[DD-r2SCANH with spin-orbit coupling] hexagonal SrAs₂O₆ in #193: computed energy band gap = 7.23 eV
[r2SCAN] tetragonal Ca₂MnAs₂ in #132: computed minimum direct band gap = 0.89 eV
[the learned potential PET-MAD, at its own relaxed structure and not DFT's] trigonal Zr₄Au₂P₃ in #164: atomic volume predicted by a machine-learning interatomic potential = 19.54 Å3/atom, formation energy predicted by a machine-learning potential = -1.160 eV/atom, energy above competing phases from a machine-learned potential = 94 meV/atom
[PBE] monoclinic TlHg₅Cl₁₁ in #12: formation energy per atom = -0.71 eV/atom